compound  space group  system  method  result
titanium chromium nitride TiCrN  P3m1  -  PET-OMat-S (machine-learned potential)  volume 10.9 Å³/atom
In3NAsSb  P3m1  at 1 GPa  r2SCAN  near-Fermi-level density of states (DOS, window half-width ≈ 0.4 eV) 0.122 states/eV per atom